DFT results

| formula | space group | case | method | result |
|---|---|---|---|---|
| rock-salt tin telluride | - | cobalt incorporated on the tin sublattice (Co_Sn), 1 of 16 replaced | r²SCAN | total spin moment m_s of the cell 3 μB; maximum local spin moment 2.379 μB |
| Co₃Cu₃Ni | R3m, rhombohedral | - | PBEsol | mean density of states in a window of roughly ±0.2 eV centred on E_F 0.886 states/eV per atom; spin polarisation of the electronic states near the Fermi level -62.04 %; maximum local spin moment 1.638 μB |